Simulation summary

HISS predicts that ZnGa2SiAs4 (I-42m) (+2% biaxial strain in the (100) plane) (remark: without LO-TO splitting) has a highest-frequency Γ mode without LO–TO splitting of 399 cm⁻¹.